DFT results

orthorhombic CsU$_{2}$O$_{4}$F$_{5}$ in Cmcm, No. 63 | r²SCAN shifted to the HSE06 gap with spin–orbit coupling | index of refraction for a-polarized light (589 nm) 1.56 | refractive index along the b axis at 589 nm 1.73 | real part of the refractive index for E ∥ c at 589 nm 1.55
rhombohedral Cu$_{3}$Mg(OH)$_{6}$Cl$_{2}$ in R-3m, No. 166 | r²SCAN shifted to the HSE06 gap | refractive index perpendicular to the c axis at 589 nm 1.84 | real part of the refractive index for E ∥ c at 589 nm 1.73
Pb(NH3)2Br2 in C2/m | r²SCAN+rVV10 shifted to the HSE06 gap | principal refractive index at 589 nm (axis inclined 42° to c) 1.76 | refractive index at 589 nm in a direction 35° from the a axis 1.95 | refractive index along the b axis at 589 nm 1.97
BaCaAsH in P63mc | r²SCAN+rVV10 shifted to the HSE06 gap | refractive index perpendicular to the c axis at 589 nm 2.67 | real part of the refractive index for E ∥ c at 589 nm 2.75
tetragonal FrLiSe in P4/nmm, No. 129 | r²SCAN+rVV10 shifted to the HSE06 gap | refractive index perpendicular to the c axis at 589 nm 2.26 | real part of the refractive index for E ∥ c at 589 nm 2.24
monoclinic Ag$_{2}$SeF$_{6}$ in C2/m, No. 12 | r²SCAN shifted to the HSE06 gap | refractive index along the b axis at 589 nm 1.86 | refractive index at 589 nm in a direction 13° from the a axis 1.86 | principal refractive index at 589 nm (axis inclined 11° to c) 1.90
orthorhombic Ba$_{5}$Ge$_{2}$Te$_{2}$ in Cmce, No. 64 | r²SCAN+rVV10 shifted to the HSE06 gap | index of refraction for a-polarized light (589 nm) 3.29 | refractive index along the b axis at 589 nm 3.37 | real part of the refractive index for E ∥ c at 589 nm 3.64
Sb(CH3)(N3)2 in P-1 | r²SCAN+rVV10 shifted to the HSE06 gap | principal refractive index at 589 nm (axis inclined 35° to c) 1.84 | principal refractive index at 589 nm (axis inclined 55° to c) 2.03 | n (λ = 589 nm, E at 14° to b) 2.42
tetragonal Mg$_{30}$NiCrO$_{32}$ in P4/mmm, No. 123 | r²SCAN+U shifted to the HSE06 gap | refractive index perpendicular to the c axis at 589 nm 1.71 | real part of the refractive index for E ∥ c at 589 nm 1.72
triclinic SrMn$_{2}$(P$_{2}$O$_{7}$)$_{2}$ in P-1, No. 2 | r²SCAN+U shifted to the HSE06 gap | n (λ = 589 nm, E at 42° to b) 1.68 | refractive index at 589 nm in a direction 55° from the a axis 1.76 | refractive index at 589 nm in a direction 45° from the a axis 1.82
monoclinic IrBrCl$_{2}$ in Cm, No. 8 | r²SCAN+rVV10 shifted to the HSE06 gap | principal refractive index at 589 nm (axis inclined 5° to c) 2.17 | refractive index along the b axis at 589 nm 2.40 | refractive index n for 589 nm light polarised nearly normal to the b–c plane 2.44
K2CrS3 in C2/c | r²SCAN+rVV10 shifted to the HSE06 gap | refractive index at 589 nm in a direction 18° from the a axis 2.33 | refractive index along the b axis at 589 nm 2.68 | principal refractive index at 589 nm (axis inclined 26° to c) 3.05